Calculated properties

aqueous deprotonation reaction [Mg(H$_{2}$PO$_{4}$)(H$_{2}$O)$_{5}$]⁺ → [Mg(HPO$_{4}$)(H$_{2}$O)$_{5}$] + H⁺, ligand, in any protonation state: phosphate / r2SCAN-D4/SMD//B3LYP-D4 with no outer waters and a literature proton hydration energy (remark: the same calculation in ωB97M-V/SMD missed its lab check; the method's mean absolute error on like measurements is 4.0 log units) / −log₁₀ K$_{a}$ (T = 25 °C) 5.2
first transition state in the aqueous cleavage of the Ta-O bond of TaO(OH)2-OTaO(OH)2 (a cluster model of Ta2O5) by HO2⁻ (keeping its O-O bond), 3 further explicit waters, etchant at 1 mol/L, a path on which the metal first binds the new group; at this point: Ta-O forms / B3LYP-D4/C-PCM / d(Ta–O) for the bond to the leaving group 2.090 Å / magnitude of the imaginary wavenumber 91 cm^-1 / length of the partially formed Ta-O bond 3.066 Å / bond angle between the attacking and departing groups 83 deg
InGaZnO4 in P2/m, Zn on In's site, Ga and Zn ordered in rows, charge 0, spin 1/2, on the In site with 6 O at a mean 2.19 Å, about C2h symmetry, nucleus: Zn with 6 O at 2.04 to 2.29 Å, part of the defect, 2.04 Å from the atom with the most spin / HSE (remark: the isotropic part lacks core polarization) / a$_{iso}$(⁶⁷Zn) -98.8 MHz / axial hyperfine parameter b(⁶⁷Zn) (where A∥ = a + 2b) -15.1 MHz
dissociation step *CCCC → *CCC + *C on the (111) facet of Rh / harmonic transition-state theory on rev-vdW-DF2 (remark: this method missed its lab check on barriers) / log10 k$_{fwd}$ (s⁻¹) at 200 °C 0.1 / log10 k$_{fwd}$ (s⁻¹) at 300 °C 2.3 / log10 k$_{fwd}$ (s⁻¹) at 400 °C 3.8 / log10 of the reverse rate coefficient in s⁻¹ per surface site at 300 °C, for unit coverages of the reacting species -0.2
gas-phase electron-impact dissociative ionization e + SiCl$_{2}$Br$_{2}$ → SiClBr$_{2}$⁺ + Cl + 2e / PBE0-D3(BJ)//ωB97X-D3(BJ) (remark: not checked against measurements) / thermochemical threshold at 0 K 12.20 eV
BaTiO$_{3}$ (perovskite), P4mm phase, (001) film, biaxial strain of -2%, a ≤ b in pseudocubic notation / LDA (remark: the same calculation in PBEsol on the r2SCAN+rVV10 structure missed its lab check) / optical dielectric constant ε$_{opt}$ (E ∥ a) 6.46 / ε$_{∞}$ (E ∥ b) 6.46 / c-axis electronic dielectric constant 5.65
aqueous Si(SiH$_{3}$)$_{2}$F-H + H2O reaction (Si-H cleavage, Si cluster model), in neat water with 3 additional explicit waters, associative route / r2SCAN-D4/SMD//B3LYP-D4 (remark: this method missed its lab check) / maximum Gibbs energy rise from the reactants or any minimum to a later transition state at 25 °C 57.0 kJ/mol / log10 of the reaction rate per bond in 1/s from the Eyring equation for pure water at 25 °C 2.8
SH on Se's site in free-standing monolayer 1T-PtSe2 / HSE (remark: a hybrid suits the metal reservoir poorly; not checked against measurements) / formation energy when neutral (from α-S, H2 gas and solid Se) 0.73 eV
thermal ALD of TiSi2 on Si-terminated C54-TiSi2(111) from TiCpCl3, then SiH4, then H2, doses: 10 Pa for 2 s then 100 Pa for 10 s then 100 Pa for 10 s, with 5 s purges / a mean-field microkinetic model on RPBE//rev-vdW-DF2 (worse than guessing on published processes) (remark: this model missed its lab check; the model has no sink for the precursor's carbon, so any that stays limits growth; saturation is unsure, as dense layers rebuild the surface; no growth of TiSi2; that may be false, as this functional puts deposition too far uphill) / net Si growth per cycle at 400 °C 0.00 atoms/nm² / net Ti growth per cycle at 400 °C 0.00 atoms/nm²
a-In-Ga-O (In:Ga = 1:2) containing an F_i defect, site of a twofold-coordinated fluoride anion at charge -1, F–In distances of 2.11 and 2.13 Å, Fermi energy at the conduction band edge, with respect to ½F$_{2}$ / HSE (remark: a learned potential made the glass; not checked against measurements; one site in one model; includes a lasting rearrangement of the glass) / E$_{form}$, charge state -1 -3.12 eV
bare W(110), I atom (bonded to 3 W of the surface; one of 2 alike) of reacted SiH2I2 (split into SiH2 (on W) and 2 × I (on W)), coverage 0.88 per nm² / r2SCAN ΔSCF on r2SCAN+rVV10 geometries (remark: its lab check passed, but had no case like this; other products may be lower) / E$_{B}$(I 3d5/2) (E$_{F}$ = 0, calibrated to one experimental line) 620.34 eV
hydroxylated monoclinic HfO2(-111), with 2.3 terminal OH and 2.3 bridging OH per nm², reaction O-Hf(C5H5)(NMe2)2* + O3 → O-Hf(C5H5)(NMe2)(NMeCH2-OOOH)* (oxidant's insertion; following O-H* + HfCp(NMe2)3 → O-Hf(C5H5)(NMe2)2* + HNMe2; the grafted Hf is bonded to two O of the surface), 1.31 nm² cell / rev-vdW-DF2//r2SCAN+rVV10 (remark: not checked against measurements; an electron probably moves on adsorption; the surface has already gained unpaired spins) / adsorption energy of the reactant before it reacts (negative values mean binding) -1.07 eV
tin substituting for indium together with added hydrogen near the amorphous HfO$_{2}$/amorphous In$_{3}$GaZn$_{2}$O$_{8}$ interface, 1.5 Å into the a-In$_{3}$GaZn$_{2}$O$_{8}$ from interface 1 / r²SCAN (remark: one site in one model; one charge is only metastable; the same calculation in HSE06 missed its lab check) / defect level (+2/+1) above E$_{V}$ of a-In$_{3}$GaZn$_{2}$O$_{8}$ 1.89 eV / defect level (+2/0) above E$_{V}$ of a-In$_{3}$GaZn$_{2}$O$_{8}$ 1.67 eV / defect level (+1/0) above E$_{V}$ of a-In$_{3}$GaZn$_{2}$O$_{8}$ 1.44 eV
single Au atom on free-standing monolayer 1H-MoTe$_{2}$ with one Te of the top layer substituted by O / r2SCAN+rVV10 (remark: this method missed its lab check; a site away from the opening is lower) / −ΔE$_{ads}$ at the most stable site, relative to the free atom 1.39 eV / most favorable site energy measured from bulk gold 2.43 eV / energy of the most strongly bound site measured from the adatom state on the pristine sheet 0.01 eV
O vacancy near the amorphous-Al$_{2}$O$_{3}$/bixbyite-In$_{2}$O$_{3}$(001) interface, 1.1 Å into the amorphous Al2O3 from interface 2, total charge +1, reaction: H in the O vacancy → the vacancy + H on a nearby anion / HSE (remark: one path at one site in one model; an end point may not be fully relaxed; more than one step, with one saddle converged; the products have a lower arrangement; not checked against measurements) / backward barrier 0.89 eV
clean (110) facet of Mo, reaction C4H7O* → C3H7* + CO* at a full inhibitor layer of butanoic acid (bound by nPrCOOH → C4H7O* + O* + ½ H2; 3.9 per nm²), simulation cell cross-section 1.54 nm² / transition-state theory on optB88-vdW//r2SCAN+rVV10 (remark: r2SCAN+rVV10 missed its lab check on layers' densities and losses) / forward activation energy from the Arrhenius equation at 250 °C 1.37 eV / log10 of the forward rate constant in s⁻¹ at 250 °C 0.0 / log10 of the gross forward rate per site in s⁻¹ at 250 °C, not corrected for the reverse reaction 0.0
wurtzite Zn0.67Mg0.33O with Sn on 2.08% of the cation sites and compensating vacancies on 2.08% of the cation sites, stress-free, one quasi-random Zn30Mg16SnO48 cell, single domain / HSE (remark: not checked against measurements; linear only in small strains) / C11 198 GPa / C12 110 GPa / C13 93 GPa / C33 151 GPa / C44 47 GPa
P42/nmc tetragonal Hf$_{0.5}$Zr$_{0.5}$O$_{2}$, Sr on 3.12% of cation sites, compensating O vacancies on 1.56% of O sites, coherent with the (111) plane of the polar phase at -3% biaxial strain, in its own most stable orientation, one SQS supercell (Zr$_{16}$Hf$_{15}$SrO$_{63}$) / LDA (remark: the same calculation in r2SCAN+rVV10 missed its lab check; the tetragonal cell is distorted, and is tetragonal only on average) / tr(ε^S)/3 (static, relative) 22.9 / out-of-plane static permittivity at fixed strain, fourfold axis about 55° from the film normal 22.2 / lowest principal low-frequency permittivity at constant strain, electronic plus ionic 18.7 / intermediate principal component of the static permittivity tensor (clamped) 24.3 / largest principal static dielectric constant at fixed strain 25.7
gas-phase dissociative ionization e⁻ + AlMe(SH) → AlMe⁺ + SH + 2 e⁻ / PBE0-D3(BJ)//ωB97X-D3(BJ) (remark: not checked against measurements) / thermochemical threshold at 0 K 10.35 eV
the reaction Mo(NH2)Cl3* → Mo(NH)Cl3* + H* on Mo/N-terminated β-Mo2N(001) / harmonic transition-state theory on r2SCAN+rVV10//rev-vdW-DF2 (remark: the same calculation in rev-vdW-DF2 missed its lab check on barriers; may include the slab's own magnetism) / log10 k$_{fwd}$ (s⁻¹) at 200 °C -1.9 / log10 k$_{fwd}$ (s⁻¹) at 300 °C 0.8 / log10 k$_{fwd}$ (s⁻¹) at 400 °C 2.6
gaseous RhMe(CO)2⁻, doublet, anion of: dicarbonyl(methyl)rhodium / ωB97X-D3(BJ) / zero-point energy 1.343 eV
reaction IrO(Cp)* → IrO* + (Cp)* on Ir(111) / harmonic transition-state theory on rev-vdW-DF2 (remark: this method missed its lab check on barriers) / log10 k$_{fwd}$ (s⁻¹) at 200 °C 7.6 / log10 k$_{fwd}$ (s⁻¹) at 300 °C 8.5 / log10 k$_{fwd}$ (s⁻¹) at 400 °C 9.2 / log10 of the reverse rate coefficient in s⁻¹ per surface site at 300 °C, for unit coverages of the reacting species 3.0
amorphous phase of SiO$_{2}$, one Ne atom, lowest-energy site in one cell, centered 2.87 Å from the nearest atom of the pristine glass, shortest contact Ne–O 2.88 Å / PBE0-D3(BJ) on r2SCAN+rVV10 geometries (remark: not checked against measurements; a learned potential made the glass) / E$_{sol}$ (vs. free gas, < 0 if bound) -0.07 eV
a 3-layer stack of InSe in AbbA BccB CaaC stacking, sites lettered from the bottom, anions in capitals, in an applied vertical field D/ε0, positive upward, atoms held fixed / LDA (remark: not checked against measurements) / frozen-ion polarizability normal to the layers per area divided by the vacuum permittivity ε_0 (slope of potential jump vs. field) 21.91 Å